Computed values

crystal; symmetry; case; theory; remark; result
Y4TaN5; I4; (110) surface, 10.5 Å film; r2SCAN; -; "avg. NN distance r_NN 2.210 Å; separation of the film's two opposite outermost atomic planes 9.400 Å; minimum interatomic distance 1.992 Å"
monoclinic Mg3Hf2TiN6; C2/m; (100) facet, t_film = 13.2 Å; MACE-MPA-0 (machine-learned potential); -; surface energy per unit area 1.17 J m⁻²
hexagonal LaIr3Zn2; P6/mmm; neutral interstitial boron atom (B_i), 36-atom simulation cell; HSE06; -; density of states within about 0.4 eV of the Fermi energy 0.435 states/eV per atom
hexagonal MoAl5; P6322; lithium on the aluminum site (LiAl) (site 2 of 3), with 2.5% lithium; PBEsol; -; density of states within about 0.4 eV of the Fermi energy 0.239 states/eV per atom
hexagonal TaCrB4; P6/mmm; copper on the chromium site (CuCr), 1 in every 4 substituted; PBEsol; -; "a 3.048 Å; cell length c 6.237 Å; ⟨d⟩ from the doped site to its 12 NNs 2.317 Å; relative variation of the volume per atom 1.163 %"
orthorhombic Mn3Re3Cd2Ge4; Cmmm; -; PBEsol; -; calculated VBM–CBM gap 0.00 eV
hexagonal Fe6AlGe; P-6m2; neutral aluminum-on-iron antisite (AlFe) (site 2 of 2), 24-site supercell, all Δμ = 0 relative to the elemental phases; PBEsol; -; formation energy -0.18 eV
tetragonal BeCd2SeTe2; I-4m2; (100) facet, t_film = 6.4 Å; PBEsol; -; surface energy per unit area 0.37 J m⁻²
B20 MnSi; P213; (001) surface, 6.7 Å film; PBEsol; -; net magnetic moment μ 0.85 μB per atom
tetragonal Rb4GaI5; I4; -; PBEsol; without LO-TO splitting; maximum zone-center phonon frequency (no LO-TO splitting) 95 cm-1
RbClF; I4/mmm; (110) surface, 8.4 Å film; r2SCAN; -; calculated VBM–CBM gap 3.49 eV
monoclinic Ti3Mo5; C2/m; (010) facet, t_film = 4.5 Å; r2SCAN; -; electron work function 4.56 eV
B2 TiCo; Pm-3m; bismuth on the titanium site (BiTi), 1 in every 16 substituted; MS1; -; "density of states within about 0.4 eV of the Fermi energy 0.565 states/eV per atom; spin polarisation near the Fermi level 59.29 %; total spin magnetic moment of the cell 15.84 μB; max. atomic spin moment m_s 1.432 μB"
tetragonal ordered Ge0.375Si0.625; P-4m2; neutral interstitial hydrogen atom (H_i), 32-atom cell, Ge-rich growth conditions; rev-vdW-DF2; doubtful: it includes the strain energy of another functional's geometry; formation energy 1.50 eV
monoclinic Pt2Ag3; P2/m; neutral vacancy on the silver sublattice (VAg) (site 2 of 3), 30-atom cell, Pt-rich growth conditions; MACE-MPA-0 (machine-learned potential); -; formation energy 1.00 eV
rhombohedral GeAs2Te4; R-3m; -; r2SCAN+rVV10; -; mean atomic volume 27.7 Å³ per atom
Ga4NP3; P3m1; (11-20) surface, 7.4 Å film; r2SCAN; -; electron affinity 3.90 eV
LaSnSe; I4/mmm; -; HSE06; -; calculated VBM–CBM gap 0.00 eV
tetragonal MgYPd5P2; P4/mmm; nickel on the palladium site (NiPd) (14-fold site), 1 in every 20 substituted; r2SCAN; -; density of states within about 0.4 eV of the Fermi energy 0.264 states/eV per atom
orthorhombic Cs2AuBi; Cmcm; tellurium on the bismuth site (TeBi), 1 in every 8 substituted; r2SCAN+rVV10; -; ΔE_sub -0.42 eV
cubic Rb2LiLuCl6; Fm-3m; oxygen on the chlorine site (OCl), 1 in every 24 substituted; DD-r2SCANH; doubtful; calculated largest E_g near the Fermi energy 5.662 eV
monoclinic ordered Ta0.5Nb0.5P; C2; -; r2SCAN; -; "a 4.709 Å; lattice parameter b 11.43 Å; cell length c 7.443 Å; interaxial angle β in the conventional cell 108.4 degrees"
orthorhombic La2TiRh4Si3; C222; arsenic on the silicon site (AsSi) (4-fold site), 1 in every 9 substituted; rev-vdW-DF2; -; density of states within about 0.4 eV of the Fermi energy 0.657 states/eV per atom
rhombohedral CsHSe; R3m; (11-20) facet, t_film = 16.8 Å; PBEsol; -; "separation of the film's two opposite outermost atomic planes 14.58 Å; minimum interatomic distance 1.484 Å"